Calculated properties

At the r2SCAN level, monoclinic Au4AgIn in C2/m shows a formation energy per atom of -0.1 eV atom⁻¹.
At the PBEsol level, tetragonal KPd2P2 in I4/mmm shows a formation energy per atom of -0.5 eV atom⁻¹.